Simulation summary

compound  case  method  remark  ⟨d(S–Hf)⟩ for bonds to the surface [Å]  mean net Bader charge of the largest adsorbed fragment per molecule [e]  difference in cell dipole moment, inhibited minus uninhibited surface (positive if its positive end points outward) [e Å]
amorphous HfO2 with 6.7 OH per 100 Å² of surface  full inhibitor layer of butanethiol (bound by BuSH + OH* → C4H9S* + H2O), in-plane cell area 1.19 nm², areal density of 3.3 molecules/nm²  r2SCAN+rVV10  one patch of a glass that a learned potential made  2.65  -0.60  -0.24